First-principles data

Within r²SCAN, KLiPaS3 [Cmcm] is found to have an electron DOS effective mass of 11 m_e, a conduction-band effective DOS at 300 K of 8.7e+20 cm⁻³, an energy separation to the next conduction band of the same spin of 0.00 eV, a valence-band density-of-states effective mass of 26 m_e, an effective density of states at the valence band edge at 300 K of 3.3e+21 cm⁻³ and an energy separation to the next valence band of the same spin of 0.00 eV.
Within r2SCAN+rVV10, BiFrS2 [R-3m, #166] is found to have an electron DOS effective mass of 0.34 m_e, a conduction-band effective DOS at 300 K of 4.9e+18 cm⁻³, an energy difference between the first and second conduction bands of 1.46 eV, a mh of 0.98 m_e, a valence-band density-of-states effective mass of 4.2 m_e and an effective density of states at the valence band edge at 300 K of 2.2e+20 cm⁻³.
Within r²SCAN, Sillén X1 phase BaBiBrO2 is found to have an electron DOS effective mass of 1.6 m_e, a conduction-band effective DOS at 300 K of 5.3e+19 cm⁻³, an energy difference between the first and second conduction bands of 0.40 eV, a mh of 2.7 m_e, a valence-band density-of-states effective mass of 5.7 m_e and an effective density of states at the valence band edge at 300 K of 3.4e+20 cm⁻³.
Within r2SCAN+rVV10, C14H20O4 [P-1, #2] is found to have an electron DOS effective mass of 5.6 m_e, a conduction-band effective DOS at 300 K of 3.3e+20 cm⁻³, an energy difference between the first and second conduction bands of 0.01 eV, a mh of 15 m_e, a valence-band density-of-states effective mass of 7.6 m_e and an effective density of states at the valence band edge at 300 K of 5.3e+20 cm⁻³.
Cl4Ra [C2/m, #12] was studied in r2SCAN+rVV10, where its electron DOS effective mass equals 10 m_e, its conduction-band effective DOS at 300 K equals 8.3e+20 cm⁻³, its energy difference between the first and second conduction bands equals 3.16 eV, its mh equals 1.9 m_e, its valence-band density-of-states effective mass equals 6.2 m_e and its effective density of states at the valence band edge at 300 K equals 3.9e+20 cm⁻³.
Within r2SCAN+rVV10, BaCaISb [R-3m, #166] is found to have an electron DOS effective mass of 1.3 m_e, a conduction-band effective DOS at 300 K of 3.9e+19 cm⁻³, an energy difference between the first and second conduction bands of 0.47 eV, a mh of 7.2 m_e, a valence-band density-of-states effective mass of 10 m_e and an effective density of states at the valence band edge at 300 K of 8e+20 cm⁻³.
Within r2SCAN+U, ClI5Rb2U [I4mm, #107] is found to have an electron DOS effective mass of 19 m_e, a conduction-band effective DOS at 300 K of 2e+21 cm⁻³, an energy separation to the next conduction band of the same spin of 0.36 eV, a mh of 2.9 m_e, a valence-band density-of-states effective mass of 3.8 m_e and an effective density of states at the valence band edge at 300 K of 1.9e+20 cm⁻³.
At6Cs2Hf [Fm-3m, #225] was studied in r2SCAN+rVV10, where its electron DOS effective mass equals 4.7 m_e, its conduction-band effective DOS at 300 K equals 2.6e+20 cm⁻³, its energy difference between the first and second conduction bands equals 0.00 eV, its mh equals 0.93 m_e, its valence-band density-of-states effective mass equals 3.6 m_e and its effective density of states at the valence band edge at 300 K equals 1.7e+20 cm⁻³.
IK3O6Rb2 [C2/m, #12] was studied in r²SCAN, where its electron DOS effective mass equals 0.50 m_e, its conduction-band effective DOS at 300 K equals 9e+18 cm⁻³, its energy difference between the first and second conduction bands equals 3.09 eV, its mh equals 11 m_e, its valence-band density-of-states effective mass equals 16 m_e and its effective density of states at the valence band edge at 300 K equals 1.6e+21 cm⁻³.
O6Pm2Rb3Sm [C2/m, #12] was studied in r²SCAN, where its electron DOS effective mass equals 1.3 m_e, its conduction-band effective DOS at 300 K equals 3.9e+19 cm⁻³, its energy difference between the first and second conduction bands equals 0.75 eV, its mh equals 2.7 m_e, its valence-band density-of-states effective mass equals 8.1 m_e and its effective density of states at the valence band edge at 300 K equals 5.7e+20 cm⁻³.
AcO3Tl [P2_1/m, #11] was studied in r²SCAN, where its electron DOS effective mass equals 0.43 m_e, its conduction-band effective DOS at 300 K equals 7e+18 cm⁻³, its energy difference between the first and second conduction bands equals 1.68 eV, its mh equals 2.9 m_e, its valence-band density-of-states effective mass equals 6.4 m_e and its effective density of states at the valence band edge at 300 K equals 4e+20 cm⁻³.
Within r2SCAN+rVV10, Br6CaSn2 [C2/m, #12] is found to have an electron DOS effective mass of 0.73 m_e, a conduction-band effective DOS at 300 K of 1.5e+19 cm⁻³, an energy difference between the first and second conduction bands of 0.63 eV, a mh of 1.2 m_e, a valence-band density-of-states effective mass of 1.9 m_e and an effective density of states at the valence band edge at 300 K of 6.5e+19 cm⁻³.
Within r2SCAN+rVV10, Cs2Se4Ti [C2/m, #12] is found to have an electron DOS effective mass of 7.9 m_e, a conduction-band effective DOS at 300 K of 5.5e+20 cm⁻³, an energy difference between the first and second conduction bands of 0.00 eV, a mh of 2.4 m_e, a valence-band density-of-states effective mass of 3.9 m_e and an effective density of states at the valence band edge at 300 K of 1.9e+20 cm⁻³.
Within r2SCAN+rVV10, Cl4InNaZn [P2_1/m, #11] is found to have an electron DOS effective mass of 2.4 m_e, a conduction-band effective DOS at 300 K of 9.1e+19 cm⁻³, an energy difference between the first and second conduction bands of 0.00 eV, a mh of 1.2 m_e, a valence-band density-of-states effective mass of 2.2 m_e and an effective density of states at the valence band edge at 300 K of 8.3e+19 cm⁻³.
Ag2Cl6InNa [R3, #146] was studied in r2SCAN+rVV10, where its electron DOS effective mass equals 0.42 m_e, its conduction-band effective DOS at 300 K equals 6.7e+18 cm⁻³, its energy difference between the first and second conduction bands equals 1.76 eV, its mh equals 4.2 m_e, its valence-band density-of-states effective mass equals 8.8 m_e and its effective density of states at the valence band edge at 300 K equals 6.5e+20 cm⁻³.
Cs2YNpSe4 [P2/m] was studied in r2SCAN+rVV10, where its electron DOS effective mass equals 1.1 m_e, its conduction-band effective DOS at 300 K equals 3e+19 cm⁻³, its energy separation to the next conduction band of the same spin equals 0.00 eV, its mh equals 0.99 m_e, its valence-band density-of-states effective mass equals 2.6 m_e and its effective density of states at the valence band edge at 300 K equals 1.1e+20 cm⁻³.
Ag5Fe2F12 [C2/m] was studied in r2SCAN+U, where its electron DOS effective mass equals 7.2 m_e, its conduction-band effective DOS at 300 K equals 4.8e+20 cm⁻³, its energy separation to the next conduction band of the same spin equals 0.35 eV, its mh equals 6.7 m_e, its valence-band density-of-states effective mass equals 6.7 m_e and its effective density of states at the valence band edge at 300 K equals 4.4e+20 cm⁻³.
Within r2SCAN+rVV10, potassium lanthanum sulfide [P6_3/mmc, #194] is found to have an electron DOS effective mass of 1.7 m_e, a conduction-band effective DOS at 300 K of 5.3e+19 cm⁻³, an energy difference between the first and second conduction bands of 0.26 eV, a mh of 1.7 m_e, a valence-band density-of-states effective mass of 6.1 m_e and an effective density of states at the valence band edge at 300 K of 3.8e+20 cm⁻³.
Co3O14P4Sr [P2_1/c, #14] was studied in r2SCAN+U, where its electron DOS effective mass equals 28 m_e, its conduction-band effective DOS at 300 K equals 3.7e+21 cm⁻³, its energy separation to the next conduction band of the same spin equals 0.00 eV, its mh equals 14 m_e, its valence-band density-of-states effective mass equals 8.4 m_e and its effective density of states at the valence band edge at 300 K equals 6.1e+20 cm⁻³.
Within r²SCAN, yttrium fluorosulfide [R-3m, #166] is found to have an electron DOS effective mass of 1.6 m_e, a conduction-band effective DOS at 300 K of 4.9e+19 cm⁻³, an energy difference between the first and second conduction bands of 1.64 eV, a mh of 0.94 m_e, a valence-band density-of-states effective mass of 1.6 m_e and an effective density of states at the valence band edge at 300 K of 5.1e+19 cm⁻³.
Within r2SCAN+rVV10, GeI2Sc2 [R-3m, #166] is found to have an electron DOS effective mass of 2.0 m_e, a conduction-band effective DOS at 300 K of 7.3e+19 cm⁻³, an energy difference between the first and second conduction bands of 1.94 eV, a mh of 0.64 m_e, a valence-band density-of-states effective mass of 1.5 m_e and an effective density of states at the valence band edge at 300 K of 4.6e+19 cm⁻³.
Within r2SCAN+rVV10, C12H16INO2S [P21] is found to have an electron DOS effective mass of 3.8 m_e, a conduction-band effective DOS at 300 K of 1.9e+20 cm⁻³, an energy difference between the first and second conduction bands of 0.15 eV, a mh of 17 m_e, a valence-band density-of-states effective mass of 12 m_e and an effective density of states at the valence band edge at 300 K of 1e+21 cm⁻³.
Within r2SCAN+rVV10, Cd4ZnTe5 [R3m] is found to have an electron DOS effective mass of 0.10 m_e, a conduction-band effective DOS at 300 K of 8.3e+17 cm⁻³, an energy difference between the first and second conduction bands of 0.61 eV, a mh of 0.64 m_e, a valence-band density-of-states effective mass of 1.3 m_e and an effective density of states at the valence band edge at 300 K of 3.7e+19 cm⁻³.
Cs2F6Po [P-3m1, #164] was studied in r²SCAN, where its electron DOS effective mass equals 2.8 m_e, its conduction-band effective DOS at 300 K equals 1.2e+20 cm⁻³, its energy difference between the first and second conduction bands equals 0.78 eV, its mh equals 18 m_e, its valence-band density-of-states effective mass equals 24 m_e and its effective density of states at the valence band edge at 300 K equals 3e+21 cm⁻³.
Within r2SCAN+rVV10, C28H22Cl4N2Pt [P-1, #2] is found to have an electron DOS effective mass of 12 m_e, a conduction-band effective DOS at 300 K of 1.1e+21 cm⁻³, an energy difference between the first and second conduction bands of 0.53 eV, a mh of 4.9 m_e, a valence-band density-of-states effective mass of 5.2 m_e and an effective density of states at the valence band edge at 300 K of 3e+20 cm⁻³.
H4Rb6Se [Cmcm, #63] was studied in r2SCAN+rVV10, where its electron DOS effective mass equals 1.3 m_e, its conduction-band effective DOS at 300 K equals 3.9e+19 cm⁻³, its energy difference between the first and second conduction bands equals 0.00 eV, its mh equals 2.3 m_e, its valence-band density-of-states effective mass equals 6.1 m_e and its effective density of states at the valence band edge at 300 K equals 3.8e+20 cm⁻³.
Within r2SCAN+rVV10, Rb2Se6Sm2Zr [C2/m, #12] is found to have an electron DOS effective mass of 1.0 m_e, a conduction-band effective DOS at 300 K of 2.5e+19 cm⁻³, an energy difference between the first and second conduction bands of 0.26 eV, a mh of 0.70 m_e, a valence-band density-of-states effective mass of 1.4 m_e and an effective density of states at the valence band edge at 300 K of 4.3e+19 cm⁻³.
Within r2SCAN+rVV10, monoclinic zinc chloride is found to have an electron DOS effective mass of 0.42 m_e, a conduction-band effective DOS at 300 K of 6.9e+18 cm⁻³, an energy difference between the first and second conduction bands of 0.89 eV, a mh of 3.1 m_e, a valence-band density-of-states effective mass of 4.6 m_e and an effective density of states at the valence band edge at 300 K of 2.5e+20 cm⁻³.
Within r2SCAN+rVV10, C18H12O4S4 [P-1, #2] is found to have an electron DOS effective mass of 4.3 m_e, a conduction-band effective DOS at 300 K of 2.2e+20 cm⁻³, an energy difference between the first and second conduction bands of 0.33 eV, a mh of 2.5 m_e, a valence-band density-of-states effective mass of 4.4 m_e and an effective density of states at the valence band edge at 300 K of 2.3e+20 cm⁻³.
BaY3F11 [Pmma] was studied in r²SCAN, where its electron DOS effective mass equals 0.67 m_e, its conduction-band effective DOS at 300 K equals 1.4e+19 cm⁻³, its energy difference between the first and second conduction bands equals 0.31 eV, its mh equals 8.2 m_e, its valence-band density-of-states effective mass equals 17 m_e and its effective density of states at the valence band edge at 300 K equals 1.8e+21 cm⁻³.
Hf2TiPd4Sb4 [I-42m] was studied in r²SCAN, where its electron DOS effective mass equals 2.2 m_e, its conduction-band effective DOS at 300 K equals 8.2e+19 cm⁻³, its energy difference between the first and second conduction bands equals 0.00 eV, its mh equals 0.57 m_e, its valence-band density-of-states effective mass equals 1.8 m_e and its effective density of states at the valence band edge at 300 K equals 5.8e+19 cm⁻³.
Within r²SCAN, Ba2HO6Os [Cm, #8] is found to have an electron DOS effective mass of 2.6 m_e, a conduction-band effective DOS at 300 K of 1e+20 cm⁻³, an energy separation to the next conduction band of the same spin of 0.32 eV, a mh of 7.1 m_e, a valence-band density-of-states effective mass of 7.7 m_e and an effective density of states at the valence band edge at 300 K of 5.4e+20 cm⁻³.